CaTi5O11 [Pnma, no. 62], ion: Cu, by: interstitial, directions: 1 / a search for hops corrected in HSE06 (with a learned potential, which alone relaxed some or all structures) (remark: here with no correction for the supercell's size) / lowest barrier to long-range interstitial Cu migration with the HSE06 hybrid functional 0.74 eV
Gd2S3-type yttrium oxide, Cu_Y / r2SCAN, against HSE06's band edges / deepest-level depth for Cu 1.44 eV / acceptor ionization energy ΔEA from the valence band edge 1.43 eV
HgCdO2 [C2/m], (11-1) surface / HSE06, as a correction to r2SCAN+rVV10 / ionization energy (HSE06) 5.97 eV / E_vac − E_CBM (HSE06, most stable face) 3.91 eV
La2MgVO6 [R-3, no. 148] / r²SCAN / enthalpy of formation -3.34 eV/atom
Na5UO2(HSO4)(SO4)3·H2O [P-1, no. 2] / r2SCAN+rVV10 / shear modulus G 21 GPa / Young's modulus (Y) 55 GPa
BaZn2O3 [Cmc2_1, no. 36] / r²SCAN / shear modulus G 30 GPa / Young's modulus (Y) 83 GPa
ordered CuIn0.5Ga0.5Te2 [I-4, no. 82], V_Te (q = 0), μ_Te at the Te-rich limit / HSE / defect formation energy 2.42 eV
ordered TiGe0.25Si1.75 [I2_12_12_1, no. 24], N_i / r²SCAN / Eb of one added N atom -0.38 eV / relaxation volume of one N interstitial 8.0 Å3 / N-induced change in net cell magnetic moment (one atom added) 0.00 μB
Y4GeTe3 [Cmmm, no. 65] / r2SCAN+rVV10 / shear modulus G 40 GPa / Young's modulus (Y) 100 GPa
La2H4Se [P-3m1, no. 164] / r²SCAN / density ρ 5.63 g cm⁻³ / E_hull (compound itself excluded from the hull) 117 meV/atom / crystal binding energy relative to isolated atoms 3.86 eV/atom
Sr2BN2F [Pnma] / r²SCAN / shear modulus G 22 GPa / Young's modulus (Y) 61 GPa
La3Si [P4_2/n, no. 86], (001) face / GGA-PBEsol / WF 2.94 eV